Calculated properties

crystal & symmetry & case & theory & remark & result \\
\hline
SiO2(101) (α-cristobalite, 4.9 single silanols/nm²) & - & band of the antisymmetric deformation of CH3 bonded to C (4 modes per cell) at the reacting site after the step O-H* + Hf(MeCp)2Me(OMe) → O-Hf(MeCp)2(OMe)* + CH4, 1.6 nm² cell & rev-vdW-DF2 & such values missed their lab check in r2SCAN+rVV10; the product may have lower forms & intensity-weighted band centre (harmonic) 1433 cm-1 \\
(2×1)-reconstructed Si(001) with all other surface sites left bare & - & band of the Si-H stretch of SiH bonded to three Si (one mode per cell) at the reacting site before the step Cl* + H* → HCl(g) (at the two atoms of one dimer (Si-Cl and Si-H)), 2.4 nm² cell & rev-vdW-DF2 & - & harm. freq. 2096 cm-1 \\
ZnO & - & N–F defect pair (NO–FO), charge 0, Cs symmetry, local vibrational mode: the highest of 4, mainly a stretch of Zn-N & HSE06 at r2SCAN's lattice & its lab check passed, but had no case like this & harmonic vibrational frequency (72-site supercell, single k-point) 702 cm-1 \\
bare (0001)-oriented Ru & - & band of the symmetric Ru-N stretch of N bonded to two C and two Ru (mixed with the motion of the slab's own bonds; one mode per cell) at the reacting site before the step NMe2* + H* → HNMe2 (earlier: HNMe2 dissociates at a bond to H), 1.0 nm² cell & rev-vdW-DF2 & such values missed their lab check in r2SCAN+rVV10 & harm. freq. 309 cm-1 \\
Ge(100)-(2×1), with one OH and one H on each dimer, and every OH on the same side of the row & - & band of the bend of GeH bonded to three Ge (the higher in wavenumber of 2 such; one mode per cell) at the reacting site after the step O-H* + Hf(NMe2)4 → O-Hf(NMe2)3* + HNMe2, 1.3 nm² cell & rev-vdW-DF2 & the product may have lower forms & harm. freq. 531 cm-1 \\
NH2/H-terminated AlN(10-10) (one NH2 on each surface Al, one H on each surface N) & - & band of the wag of NH2 bonded to Al and Hf (mixed with the twist of NH2 bonded to Al and Hf; one mode per cell) at the reacting site after the step N-H* + HfCl4 → N-HfCl3* + HCl, 0.9 nm² cell & r2SCAN+rVV10 & noisy force constants; the product may have lower forms & harm. freq. 879 cm-1 \\
4H-SiC & - & Si–Mg defect pair (SiC–MgSi), 4H polytype, charge 0, C3v symmetry, local vibrational mode: the highest of 2, mostly of atoms other than the defect's Mg, 2-fold degenerate, in a phonon gap & RPBE at r2SCAN's lattice & its lab check passed, but had no case like this & harm. freq. 689 cm-1 \\
o-HfO2 & Pca21 & H interstitial (H_i), charge +1, C1 symmetry, local vibrational mode: the 3rd highest of 3, a bend or wag of H across its bond to O & PBEsol at r2SCAN's lattice & may lie within the host's longitudinal optical band & harm. freq. 804 cm-1 \\